Computed values

* Co(CO)2(NO)(OH2)(g) dissociating to Co(CO)2(OH2)(g) and NO(g): r2SCAN-D4//ωB97X-D3(BJ) (remark: not checked against measurements) bond dissociation energy (BDE) at 0 K 2.42 eV
* Ba/Ta co-substituted Pca2₁ Hf0.5Zr0.5O2 (Ba on 6.25% of cation sites, Ta on 12.5% of cation sites), fully relaxed, single Hf13Zr13Ta4Ba2O64 SQS: HSE06 (remark: not checked against measurements) mean electronic dielectric constant 4.61